Calculated properties

InO7ScSi2 (C2), biaxially strained by +2% in the (001) plane by SevenNet-l3i5 (machine-learned potential) → total energy per atom referenced to zero strain 6.042 meV/atom, average in-plane normal stress (+ tensile, − compressive) 3.926 GPa